{"compound": "PtRh2Ru", "space_group": "No. 139", "system": "(100) surface plane, 9.5 Å thick film", "method": "optB86b-vdW", "remark": "doubtful: it includes the strain energy of another functional's geometry", "surface energy [J/m²]": 2.93}
{"compound": "rutile MoO2", "space_group": "P42/mnm", "system": "(110) surface, 13.9 Å film", "method": "DFT (PBEsol)", "surface energy [J/m²]": 1.44}